{"compound": "the reaction CNH2* → NH2* + C* on Pt(111)", "method": "harmonic transition-state theory on optB88-vdW//rev-vdW-DF2", "remark": "the same calculation in rev-vdW-DF2 missed its lab check on barriers", "log10 of the forward rate constant in s⁻¹ (200 °C)": -9.6, "log10 of the forward rate constant in s⁻¹ (300 °C)": -5.7, "log10 of the forward rate constant in s⁻¹ (400 °C)": -3.0, "log10 of the backward rate constant in s⁻¹ (300 °C, per site at unit coverages)": 2.8}
{"compound": "cuprite Cu2O", "system": "N_O defect, spin magnetic moments of 2 and 1 μB in charge states +1 and 0, respectively", "method": "HISS + one-dimensional multiphonon theory with HSE06 coupling", "remark": "such values missed their lab check badly, and real capture can be far faster", "direct multiphonon capture cross-section at 300 K (hole capture at charge 0) [cm²]": 3.2e-15}
{"compound": "MgO", "space_group": "Fm-3m", "system": "N on O's site next to N on O's site, charge +3, spin 1/2, about C2v symmetry", "method": "HSE06", "net spin on all the Mg atoms [electrons]": 0.09, "net spin on all the N atoms [electrons]": 0.84, "net spin on all the O atoms [electrons]": 0.07}
{"compound": "monoclinic Ga2O3", "system": "S_O–Li_Ga center, charge -1, spin 1/2, on the Ga site with 4 O at a mean 1.84 Å and the O site with 3 Ga at a mean 1.91 Å, about Cs symmetry, nucleus: Ga with 4 O at 1.79 to 1.88 Å, 3.36 Å from the atom with the most spin, mean of 2 alike", "method": "HSE06", "remark": "this charge is never the stable one; the isotropic part lacks core polarization", "isotropic ⁶⁹Ga hyperfine coupling a [MHz]": -9.65, "axial ⁶⁹Ga hyperfine coupling b (A∥ = a + 2b) [MHz]": 0.30}
{"compound": "reaction iPr-amd* → CH3CH(CH3)NC(CH3)NC(CH3)CH3* + H* on Al/Cu-terminated θ-CuAl2(101)", "system": "iPr-amd: N,N'-diisopropylacetamidinate", "method": "optB88-vdW//rev-vdW-DF2", "remark": "the same calculation in rev-vdW-DF2 missed its lab check; the barrier may be too low, as DFT didn't follow the whole path", "activation barrier from the adsorbed reactant [eV]": 1.43}
{"compound": "surface reaction Si2H6(ads) → 2 SiH3(ads) on Ru(0001) with 2.5 preadsorbed acetylacetonate ligands per nm²", "system": "1.59 nm² cell, acac: acetylacetonate", "method": "harmonic transition-state theory on optB88-vdW//rev-vdW-DF2", "remark": "the same calculation in rev-vdW-DF2 missed its lab check on clean surfaces' barriers; an adsorbate has partly split; an adsorbed state may be short-lived; it may split as it lands", "log10 of the forward rate constant in s⁻¹ (200 °C)": 8.0, "log10 of the forward rate constant in s⁻¹ (300 °C)": 8.9, "log10 of the forward rate constant in s⁻¹ (400 °C)": 9.5}
{"compound": "a Ga dangling bond (backed by three As) near the interface of HfO2 on GaAs(110)", "system": "1.0 Å into the GaAs from interface 2, the lower (110) face of GaAs against HfO2, total charge 0, reaction: Ga• + HCl → Ga-Cl + H", "method": "HSE06", "remark": "one path at one site in one model; an end point may not be fully relaxed; not checked against measurements", "reaction energy from separated reactants to separated products [eV]": 0.95}
{"compound": "SiO2/4H-SiC structure (polar faces) after nitridation", "system": "O atom (bonded to 2 Si at 1.58 to 1.69 Å with an angle of 145°; 2.3 Å from the defect's centre; 0.9 Å into the amorphous SiO2 from the interface at the C face (000-1) of 4H-SiC) at interstitial H (charge -1; 0.2 Å into the amorphous SiO2 from the interface at the C face (000-1) of 4H-SiC) in a stack", "method": "HSE06", "remark": "one small model of the interface; atoms move off their sites", "intrinsic-atomic-orbital (IAO) charge of O (ground state) [e]": -0.93}
{"compound": "(101)-oriented alpha-cristobalite SiO2 with a silanol number of 4.9 OH/nm2 (all single silanols)", "system": "reaction Mg-O-H* + SiMe3(NMe2) → Mg-O-SiMe3* + HNMe2 (next cycle's ligand exchange; following O-H* + MgCp2 → O-Mg(C5H5)* + CpH and then O-Mg(C5H5)* + H2O → O-Mg(OH)* + CpH; the grafted Mg is bonded to two O and one OH of the surface), in-plane supercell area of 1.63 nm²", "method": "r2SCAN+rVV10", "remark": "not checked against measurements; other bonds change too; the reference surface relaxed to a lower form; the starting fragment isn't quite the equation's", "reaction energy (from the separated reactants to the separated products) [eV]": -0.71, "reaction energy (from the separated reactants to the adsorbed products, before desorption) [eV]": -1.69, "desorption energy of the gaseous product [eV]": 0.98}
{"compound": "amorphous multicomponent oxide with In, Ga and Zn cations in a mole ratio of 3:1:1", "system": "O atom (bonded to 4 In; 3.30 Å from the defect) at an O vacancy holding one H (charge -1; as H on metal; the missing O was bonded to 2 In and 1 Ga; nearest metals In at 2.0 Å, Ga at 2.2 Å, In at 2.3 Å, In at 3.4 Å and Ga at 3.6 Å)", "method": "r²SCAN", "remark": "such values missed their lab check; a learned potential made the glass; metals trap two of the electrons, and in HSE06 such forms are almost never as stable as charge +1", "quadrupole coupling C_Q of ¹⁷O [MHz]": -2.07, "field-gradient asymmetry η": 0.44}
{"compound": "2H-WSe2 (P63/mmc) with P on 1% of the Se sites (3.2×10²⁰ cm⁻³)", "system": "bulk layered crystal, periodic array of neutral dopants, at the undoped r2SCAN+rVV10 lattice, no spin-orbit coupling", "method": "r2SCAN on r2SCAN+rVV10 geometries", "remark": "the same calculation in HSE06 missed its lab check", "optical effective mass along c (undoped host with as many holes in rigid bands) [m_e]": 0.962, "optical effective mass perpendicular to c (undoped host with as many holes in rigid bands) [m_e]": 0.810}
{"compound": "pristine (10-10) face of GaN", "system": "ordered monolayer of the thiol C12H23F3S (R-SH → RS* + H*, R = 12,12,12-trifluorododecyl, H* on a surface anion), packing density 2.43 molecules/nm², 2 per supercell", "method": "optB88-vdW on rev-vdW-DF2 geometries", "remark": "this kind of calculation missed its lab check; such changes were mostly too negative", "change in work function on coating (the step in the vacuum level, with no band bending) [eV]": -0.58}